## cubic Li-V-Co-Al compound LiVCoAl [F-43m, no. 216], +1.2% biaxial strain in the (001) plane
HSE06 results
computed E_g (direct): 1.266 eV
strain energy per atom: 3.069 meV atom⁻¹
average of the two in-plane principal stresses (tension taken as positive): 3.518 GPa

## cubic V-Co compound VCo [Pm-3m, no. 221], on the lattice of VRu
HSEsol results
computed bandgap energy: 0.00 eV

## trigonal GaBP2 [P3m1, no. 156], -3% biaxial strain in the (0001) plane
HSE06 results
V/N: 15.0 Å³/atom

## AlSc2Ga2N5 [R-3m]
DD-r²SCANH results
computed E_g (direct): 2.837 eV